{"formula": "TaVGe2Si2", "sg": "#38", "xc": "AM05", "electronic DOS in a window of about ±0.2 eV centered on the Fermi energy [states/eV per atom]": 0.358}
{"formula": "AgPt3", "sg": "#47", "case": "lattice fixed to that of RhPt3", "xc": "DFT (LDA)", "electronic DOS in a window of about ±0.2 eV centered on the Fermi energy [states/eV per atom]": 1.238, "⟨v_F⟩ [10⁵ m/s]": 3.117}
{"formula": "TaMoCo4", "sg": "F-43m", "case": "on the lattice of HfMoCo4", "xc": "r2SCAN+rVV10", "electronic DOS in a window of about ±0.2 eV centered on the Fermi energy [states/eV per atom]": 0.872, "degree of spin polarisation around E_F [%]": -0.21, "maximum site-projected spin moment [μ_B]": 1.734}
{"formula": "SrIrGe2", "sg": "#166", "case": "(0001) in-plane biaxial strain of +1.5%", "xc": "HSE12s", "electronic DOS in a window of about ±0.2 eV centered on the Fermi energy [states/eV per atom]": 0.568, "⟨v_F⟩ [10⁵ m/s]": 4.449, "energy difference ΔE with respect to the unstrained lattice [meV per atom]": 6.856, "⟨σ_∥⟩ (tension positive) [GPa]": 3.178}